Computed values

(321)-oriented Pt$_{2}$Mg$_{4}$H surface (space group No. 121) by PBEsol -> surface energy 1.17 J/m2
PdGeSe (space group Pca21) by HSE06 -> theoretical band gap 0.08 eV
GaBe$_{2}$CuTe$_{4}$ (space group No. 82), temperature: 300 by Boltzmann equation in PET-MAD, on a structure that the potential relaxed and DFT didn't -> mean lattice thermal conductivity at 300 K by the Boltzmann equation in a learned potential 17.86 W/(m K), lattice thermal conductivity in its best direction at 300 K by the Boltzmann equation in a learned potential 18.42 W/(m K), lattice thermal conductivity in its worst direction at 300 K by the Boltzmann equation in a learned potential 16.74 W/(m K), ratio of the best direction's lattice thermal conductivity to the worst's at 300 K by the Boltzmann equation in a learned potential 1.10, mean lattice thermal conductivity with one isotope of each element at 300 K by the Boltzmann equation in a learned potential 18.62 W/(m K), mean width of the phonons, as a share of their frequency, at 300 K by the Boltzmann equation in a learned potential 0.70 %
TiWMoO8 (space group P21) by HSE06 -> theoretical least direct gap 3.19 eV
CrAlLa$_{3}$S$_{7}$ (space group No. 173) by r2SCAN -> net magnetic moment 0.00 μB/atom
aluminium antimonide (AlSb) by r2SCAN with independent particles and G0W0's gap, at 589 nm -> birefringence at 589 nm, if that lies below the direct gap 0.000, refractive index at 589 nm, if that lies below the direct gap 3.55
VCu$_{3}$TeS$_{3}$ (space group No. 160), temperature: 300, grain: 50 by r2SCAN+rVV10 -> lattice thermal conductivity along c at 300 K by the Boltzmann equation in r2SCAN 9.46 W/(m K), share of the lattice thermal conductivity in r2SCAN with dispersion forces at 300 K that is left in grains of 50 nm 32 %
MnGe3O8 (space group Immm), (100) surface by r2SCAN -> surface energy 1.20 J/m2
Pd$_{5}$ScAs (space group No. 123) by r2SCAN -> formation energy -0.73 eV/atom
Ir$_{2}$As (space group No. 225) by r2SCAN -> volume 15.7 Å³/atom
Al$_{2}$MgSiF$_{12}$ (space group No. 148), temperature: 300 by r2SCAN -> lattice thermal conductivity in its best direction at 300 K by the Boltzmann equation in r2SCAN 6.57 W/(m K), mean lattice thermal conductivity with one isotope of each element at 300 K by the Boltzmann equation in r2SCAN 5.64 W/(m K), share of the heat-carrying phonons' scattering that is by four-phonon collisions at 300 K by the Boltzmann equation in r2SCAN 7.5 %, free path beyond which half of the heat is carried at 300 K by the Boltzmann equation in r2SCAN 14.2 nm, lattice thermal conductivity along a at 300 K by the Boltzmann equation in r2SCAN 5.16 W/(m K), lattice thermal conductivity along b at 300 K by the Boltzmann equation in r2SCAN 5.16 W/(m K)
Ga$_{2}$OSe$_{2}$ (space group No. 36) by the Bethe-Salpeter equation for an X-ray absorption spectrum (on r2SCAN's bands) -> cross-section at the first peak of the O K edge by the Bethe-Salpeter equation 2.10 Mb